First-principles data

crystal, system, theory, remark, result
clean Co(0001), "reaction CoCp2 → Co(C5H5)* + C5H5* (CoCp2 = bis(cyclopentadienyl)cobalt), lateral cell area: 0.84 nm²", optB88-vdW//r2SCAN+rVV10, not checked against measurements, reaction energy (from the separated reactants to the adsorbed products) -2.78 eV
CCHCHCHC* + O* → CCHCCHC* + OH* step on the (111) surface of Ni, -, r2SCAN+rVV10//rev-vdW-DF2, not checked against measurements, reaction energy (each species adsorbed separately) 0.61 eV
dissociation of adsorbed CO into C* and O* on Rh(211), -, optB88-vdW//rev-vdW-DF2, not checked against measurements, reaction energy (each species adsorbed separately) 0.59 eV
elementary step COH* → CO* + H* at the Co/Si-terminated (110) surface of CoSi2, -, optB88-vdW//rev-vdW-DF2, not checked against measurements, reaction energy (each species adsorbed separately) -1.36 eV